First-principles data

La3NiN in Pnma; DFT-r2SCAN; bare conduction-electron plasma energy E$_p$: 2.13 eV; smallest principal Drude plasma energy ħω_p: 1.74 eV; energy of the lowest plasmon mode: 11.33 eV; localized surface plasmon resonance quality factor −ε$_1$/ε$_2$ at 633 nm: 0.10; solar absorptance at zero transmittance: 46 %; luminous transmittance of a 10 nm thick film: 34 %
Ni(H$_2$PO$_4$)$_2$·2H$_2$O in P2$_1$/c, no. 14; r2SCAN+U+rVV10 shifted to the HSE06 gap; refractive index along a* (λ = 589 nm): 1.57; n (E ∥ b, λ = 589 nm): 1.60; index of refraction along c at a wavelength of 589 nm: 1.61
Bi2NiPdO6 in P21/c; r2SCAN+U; effective mass m$_n$* for electrons 6° away from the c axis: 1.1 m_e; electron mass in a direction 6° away from the perpendicular to the b–c plane: 1.3 m_e; conduction-band effective mass along b: 1.4 m_e
La$_4$IrPtAu$_2$ in P2/m, no. 10; DFT-r2SCAN; ρλ product along the least favorable axis: 22.4 ×10⁻¹⁶ Ω m²
CdIn$_2$Te$_2$Se$_2$ in P1, no. 1; r2SCAN+rVV10; V$_{zz}$(Cd): -0.80 ×10²¹ V/m²; electric field gradient asymmetry η at the cadmium nucleus: 0.88
Rb3Cu2PdF9 in P-3m1; DFT-r2SCAN; spin polarisation at the Fermi level: -100 %
Ru2OF5 in P3121; DFT-r2SCAN; nearest-neighbour Ru–O distance: 1.80 Å; nearest-neighbour Ru–F distance: 2.00 Å
apatite-type Sr$_5$V$_3$O$_{12}$Br; DFT-r2SCAN; convex hull distance ΔE$_{hull}$: 0.0 meV/atom; cohesive energy: 5.89 eV atom⁻¹; density ρ: 4.25 g cm⁻³